Simulation summary

When PtNiAuGa (P4mm) is calculated with PBEsol+DMFT, the highest long-lived on-site d-electron moment in the paramagnetic (PM) phase is 0.054 μ_B, the largest unscreened (instantaneous) d-shell local moment is 0.973 μ_B and the mass enhancement m*/m is 1.200.
When an isolated sheet of VTe₂H (R3m) (3 layers thick) is calculated with TASK, the electron band mass is 0.58 m_0.
We ran PBEsol on a (100)-oriented film of Pt₂Ag₅ (approximately 9 Å thick, {310} in cubic notation) (remark: doubtful) and found that its electronic density of states near the Fermi level (within about 0.2 eV) is 0.316 states/eV per atom.
We ran r2SCAN on a Zn-on-Ga substitution in GaAl₂Sb₃ (P2) (1 of 4 replaced) and found that its substitution energy is 0.58 eV.
When an isolated sheet of TaSe₂H (R3m) (2 layers thick) is calculated with mBEEF, the ionization energy is 6.18 eV.
When Sr₃PdSn₃Bi₂ (P31m) is calculated with r2SCAN, the unit cell dimension a is 8.261 Å and the lattice constant c is 4.605 Å.
We ran r2SCAN on Cu substituting for Ni in MgNi2P2 (I4/mmm) (1 in 10) and found that its substitution energy is 0.88 eV.
We ran r2SCAN on a neutral In-on-As antisite (next to 4 Ga) in In₄Ga₂P₃As₃ (P-4m2) (supercell of 24 atoms) and found that its mean outward NN displacement Δr around the defect is 0.133 Å and its maximum displacement of a host atom from its unrelaxed position is 0.140 Å.
We ran PBEsol on Ge substituting for In in rock-salt InAs (Fm-3m) (1 in 16) (remark: doubtful) and found that its substitution energy is 0.25 eV.
We ran DD-r2SCANH on Sc₂C₃N₆ (R-3c) and found that its theoretical widest gap in the density of states around EF is 5.538 eV and its theoretical energy gap between occupied and unoccupied states is 5.538 eV.
We ran r2SCAN on Mg4ZnSTe3Se (P1) and found that its density ρ is 3.797 g/cm³, its mean distance to the closest neighbouring atom is 2.536 Å, its unit cell dimension a is 6.132 Å, its b-axis length is 7.440 Å, its lattice constant c is 7.544 Å and its average bond length from Se to its 4 closest atoms is 2.567 Å.
We ran SevenNet-l3i5+D3(BJ) (machine-learned potential) on the (110) surface of Ca2HgSn (Fm-3m) (10.7 Å film) and found that its specific surface energy is 0.65 J/m^2.
We ran HISS on a Si-on-C substitution in a sheet of Nb₂CSe₂ (1 of 9 replaced) (remark: doubtful: the cells may differ in a second way, such as a distortion that only some of them made, so their differences needn't come from the stated change) and found that its electronic density of states near the Fermi level (within about 0.4 eV) is 0.090 states/eV per atom.
When a neutral vacant Sn site in CuAuSn (F-43m) (supercell size: 24 atoms, reference: pure elements) is calculated with mBEEF (remark: doubtful: it includes the strain energy of another functional's geometry), the E_form is 1.70 eV.
We ran r2SCAN+D3(BJ)-ATM on KInGe₂O₆ (C2/c) and found that its V/N is 13.3 Å3/atom.
When the (0001) facet of PdCu₃Ga₃ (P6₃/m) (10.4 Å thin film) is calculated with r2SCAN, the theoretical energy band gap is 0.00 eV.
When an isolated sheet of Bi₂O₂ClBr (P4mm) (2 layers thick) is calculated with r2SCAN+D3(BJ) (remark: doubtful), the hole effective mass (harmonic mean over directions) is 1.083 m_0.
We ran LDA on a neutral vacant Cl site (site 2 of 3) in TlMo₂O₂Cl₇ (Pmmn) (supercell of 24 atoms) and found that its M_tot per cell is 2.996 μ_B and its largest on-site spin moment is 0.689 μ_B.
When the (110) surface of ZrRhAs (F-43m) (8.5 Å film) is calculated with r2SCAN+rVV10, the electron affinity is 3.76 eV.
When a neutral vacant Pd site (5-fold site) in La₂Pd₃InSn₄ (P-4m2) (supercell size: 30 atoms, reference: pure elements) is calculated with r2SCAN, the E_form is 1.46 eV.
We ran LDA on V₉ZnSi₁₇ (C2) and found that its electronic density of states near the Fermi level (within about 0.4 eV) is 0.460 states/eV per atom.
When the (11-20) facet of Sc₂PAs (P6₃/mmc) (5.6 Å thin film) is calculated with r2SCAN, the theoretical direct gap Eg,dir is 0.203 eV.
We ran BEEF-vdW on a vanadium-on-In substitution in rock salt indium monoselenide (25% V doping) and found that its electronic density of states near the Fermi level (within about 0.4 eV) is 0.519 states/eV per atom, its spin polarization ratio near the Fermi energy is 28.62 %, its M_tot per cell is 3.042 μ_B and its largest on-site spin moment is 2.789 μ_B.
When the (010) facet of InAl₄PAs₄ (Cm) (6.1 Å thin film) is calculated with r2SCAN, the ionization energy is 5.59 eV.